DFT results

* Sr₃HfFe₂O₉ in P3̄m1, trigonal, neutral vacant Sr site (Va_Sr) (site 2 of 2), periodic cell with 45 atoms: PBEsol+DMFT maximum long-time d-shell magnetic moment in the paramagnetic phase 4.351 μ_B, largest equal-time local magnetic moment of any d shell 4.421 μ_B
* Zr₂Sn₂S₃Se₅ in P3m1, trigonal, neutral Sn antisite on the S site (Sn_S) (site 3 of 3), 36-atom supercell, referenced to the pure elements: rVV10 (remark: doubtful) formation energy 3.7 eV
* AlBN₂ in P4̄m2, tetragonal, (100) surface, 4.2 Å thick film: HSE12s calculated Eg 2.5 eV
* KClF6 in R-3: DFT (PBEsol) average volume per atom 14 Å3/atom
* GaGe₂Sb in I4̄2d, tetragonal: mBEEF electronic DOS in a window of about ±0.4 eV centered on the Fermi energy 0.042 states/eV per atom
* FeCo3Ni8 in P-31m, (10-10) surface, 3.7 Å film: DFT-LDA total magnetic moment per atom 1.2 μB per atom
* CaNbO₃ in R3c, rhombohedral, (112̄0) surface, 8.3 Å thick film: DFT (PBEsol) γ_surf 1.3 J/m^2
* Ge₆SSeTe₄ in Pm, monoclinic, neutral Se self-interstitial (Seᵢ), periodic cell with 24 atoms: r2SCAN meta-GGA max. displacement of host atoms 1.318 Å
* SrMg5O6 in C2/m: DFT (PBEsol) heat of formation -2.7 eV/atom
* MgZr3N in Pm-3m, neutral Mg-on-Zr antisite, 35-atom cell: r2SCAN meta-GGA electronic DOS in a window of about ±0.4 eV centered on the Fermi energy 0.517 states/eV per atom
* Au2AgZn in R-3m, (10-10) surface, 8.4 Å film: r²SCAN+SOC (remark: doubtful: the cells may differ in a second way, such as a distortion that only some of them made, so their differences needn't come from the stated change) electronic DOS in a window of about ±0.2 eV centered on the Fermi energy 0.267 states/eV per atom
* RbSbO2 in C2/c, (001) surface, 9.3 Å film: BEEF-vdW valence band maximum below the vacuum level 4.6 eV
* PdSn₄ in C2/m, monoclinic, Au substitutional on Pd (Au_Pd), 1 of 6 replaced: DFT-LDA electronic DOS in a window of about ±0.4 eV centered on the Fermi energy 0.448 states/eV per atom
* Ca₂Ni₄InSb₃ in P4̄m2, tetragonal, neutral vacant Ni site (Va_Ni) (site 1 of 3), 30-atom supercell, referenced to the pure elements: r2SCAN meta-GGA formation energy 0.3 eV
* Fe₅Pt₄Ni in Pmmm, orthorhombic: HSE06 hybrid DFT (remark: doubtful: it includes the strain energy of another functional's geometry) heat of formation -0.4 eV/atom
* Zr₃Rh₂PdAl₃ in P31m, trigonal: HSE12 electronic DOS in a window of about ±0.4 eV centered on the Fermi energy 0.330 states/eV per atom